amorphous InGaZnO<sub>4</sub> with a low mass density of 5.24 g cm⁻³, Zn atom (bonded to 5 O at 1.92 to 2.26 Å), non-defective cell, melt-quench realization 2 by r²SCAN with semicore states (remark: such values missed their lab check; a learned potential made the glass) => quadrupole coupling C_Q of ⁶⁷Zn -12.9 MHz